Computed values

PBEsol run on wurtzite Al0.83Sc0.17N with Y on 2.08% of the cation sites, stress-free, one quasi-random Al39Sc8YN48 cell (remark: the same calculation in r2SCAN+rVV10 missed its lab check) finished: in-plane optical dielectric constant (perpendicular to c) = 5.07, optical dielectric constant along the c-axis = 5.31
HSEsol run on InGaZnO4 (indium gallium zinc oxide) (P2/m), vacancy-vacancy pair (Va_Zn–Va_O), cation-ordered phase, lowest-total-energy configuration at each defect charge (remark: not checked against measurements) finished: relaxation volume ΔV_rel of the 0 charge state = 0.0 Å^3, slope of the defect formation energy versus biaxial strain in the (001) plane (tensile positive) for charge state 0 = -111 meV/%, formation energy change per unit tensile strain under [100] uniaxial stress, defect charge 0 = -72 meV/%
r2SCAN+rVV10 run on InF3(01-12), vacancy left by removing a top In atom (originally bonded to 6 F) and 3 F, 1.17 nm² cell (remark: not checked against measurements) finished: change in energy once the other metal atoms can change sites = -0.25 eV
rev-vdW-DF2//r2SCAN+rVV10 run on clean Si(001)-2×1, strained by −3.0% in its plane, reaction As (adatom) + Si (top layer) → As (top layer) + Si (adatom) (incorporation of an adatom), 2.22 nm² cell (remark: not checked against measurements) finished: reaction energy for incorporation (negative = exothermic) = -0.42 eV
r2SCAN+rVV10//rev-vdW-DF2 run on adsorbed TiF on the Al-terminated γ-TiAl(110) surface (remark: the same calculation in rev-vdW-DF2 missed its lab check; the energy of spin polarization is rev-vdW-DF2's; the slab's lower magnetic state isn't used) finished: formation energy relative to Ti(s), HF(g) and H2(g) = -1.76 eV
rev-vdW-DF2 run on I in place of one N atom in the top plane of the N-terminated ε-TaN(10-11) surface, off-site relaxation of I (remark: this method missed its lab check on pure metals; metastable, as the impurity lies lower away from the site) finished: substitution energy (I taken from gaseous HI minus ½ H2, N returned to gaseous NH3 minus 3/2 H2) = -0.37 eV, energy of segregation from the corresponding site 4.8 Å deep to this site (negative if favorable) = -10.91 eV
PBEsol + Boltzmann transport with a constant mean free path run on LaPd2Sb2 (P4/nmm), structure optimized with r2SCAN (remark: the same calculation in r2SCAN missed its lab check) finished: ordinary R_H at 295 K (H ∥ a, low-field limit, negative if electron-like) = 2.89 ×10⁻¹⁰ m³/C, ordinary Hall resistivity per unit field ρ_H/B at 295 K for weak B along c (negative for electron-like conduction) = -1.68 ×10⁻¹⁰ m³/C, ordinary Hall coefficient R_0 in the weak-field limit at 295 K, averaged over directions (negative for electron-like carriers) = 1.37 ×10⁻¹⁰ m³/C
RPBE//r2SCAN+rVV10 run on (10-14)-oriented NiCl2 surface, reaction Ni* + 2 Cl* + H2(g) → Ni vacancy + NiHCl(g) + HCl(g) at a top Ni atom (originally bonded to 5 Cl), A = 1.44 nm² per surface cell (remark: r2SCAN+rVV10 missed its lab check on which materials etch) finished: ΔE_overall per atom removed = 2.89 eV
r2SCAN+rVV10 + transition-state theory with a kT/h prefactor run on silicon dangling bond with two N neighbors and one O neighbor, near the interface between Si(001) and Si4O5N2, 1.9 Å into the amorphous Si4O5N2 from interface 1, total charge 0, reaction: Si-H + HF → Si-F + H2 (remark: one path at one site in one model; not checked against measurements) finished: log10 of the ZPE-corrected forward rate constant in s⁻¹ at 125 °C = -6.0, log10 of the ZPE-corrected forward rate constant in s⁻¹ at 400 °C = 2.0, log10 of the ZPE-corrected reverse rate constant in s⁻¹ at 125 °C = -22.1, log10 of the ZPE-corrected reverse rate constant in s⁻¹ at 400 °C = -7.6
ωB97X-D3(BJ) run on transition state of the gas-phase reaction Si(CH3)3(NHSi(CH3)3) + cyclo[CH2SiH2CH2SiH2] → Si(CH3)3(CH2SiH2CH2SiH2NHSi(CH3)3), singlet path; second reactant: a molecular model of a carbosilane ring of two Si; surface modeled: a low-k organosilicate finished: forming Si–N bond length = 1.85 Å, Mayer bond order (MBO) of the Si–N bond being formed = 0.77
r²SCAN run on Ta at the (11-23)[1-100] symmetric tilt grain boundary in hcp Ru, most stable site, one solute atom per 0.83 nm² finished: minimum Ta-Ru distance from the solute = 2.69 Å, Bader charge of the Ta solute = 1.41 e, atomic volume of the Ta solute (Voronoi) = 15.9 Å^3
transition-state theory on ωB97M(2)//PBE0-D3(BJ) with Lindemann falloff run on gas-phase reaction SiCl3CH2CHCH2 → CH2CHCH2Cl + SiCl2 (remark: the same calculation in ωB97M-V missed its lab check on main-group rates) finished: log10 k(T, p) in s⁻¹ for T = 300 °C, p = 100 Pa, bath gas N2 = -18.1